Calculated properties

| Formula | Symmetry | System | Method | Remark | Computed band gap [eV] |
|---|---|---|---|---|---|
| Li$_{2}$TaNbO$_{6}$(11$\bar{2}$0) slab | R$\bar{3}$ | 7.7 Å film | PBEsol | doubtful: the cells may differ in a second way, such as a distortion that only some of them made, so their differences needn't come from the stated change | 2.79 |
| MnCoFe$_{4}$O$_{8}$ | F$\bar{4}$3m | - | r2SCAN | - | 0.00 |